DFT results

Within PET-MAD-S 1.6 (machine-learned potential), NaIn2GaI4 (P2/m) ([001] axis strained uniaxially by +0.75%) is found to have a volume per atom of 38.2 Å3/atom.
Within HSE, aluminum orthoniobate (Cmmm) ([100] axis strained uniaxially by +3%) is found to have a computed band gap of 2.93 eV.
MgGa2SnN4 (Pmm2) was studied in GGA-PBEsol, where its Voigt–Reuss–Hill shear modulus equals 74.95 GPa, its polycrystalline Young's modulus (Hill) equals 192.8 GPa, its ν_VRH equals 0.286, its polycrystalline longitudinal elastic wave velocity vl equals 6.718 km/s and its isotropic aggregate VS equals 3.676 km/s.
Within SG4, Nb4Pt (C2/m) is found to have a density of states N(E) averaged over approximately EF ± 0.4 eV of 0.841 states/eV per atom.
Within PET-OMat-S (machine-learned potential), NaLuTe2 (P-3m1) is found to have an elastic tensor component C44 of 13.94 GPa, a ν_VRH of 0.257, a polycrystalline longitudinal elastic wave velocity vl of 2.999 km/s, an isotropic aggregate VS of 1.715 km/s and an elastic-constant Debye temperature TD of 179.8 K.
CsRb3S2 (P-4m2) was studied in WC, where its compression modulus equals 17 GPa.
Within rVV10, vanadium(IV) selenide (R3m) is found to have a density of states N(E) averaged over approximately EF ± 0.2 eV of 0.376 states/eV per atom, a mean magnitude of the group velocity on the Fermi surface of 1.502 10⁵ m/s, a spin polarization around the Fermi energy of -60.85 % and a maximum local spin moment of 0.930 μ_B.
Within LC-ωPBE, monoclinic zirconium(IV) molybdate (C2/c) (-2.25% strain along [001], no Poisson relaxation) is found to have a computed band gap of 9.83 eV.